Compound & Symmetry & System & Method & Energy per atom referenced to the R-3m-ordered phase with 12% unlike pairs [meV/atom] \\
\hline
Sn2SSe & R-3m & R-3m-type order, 50% pairs of dissimilar atoms & PBE & 0.248 \\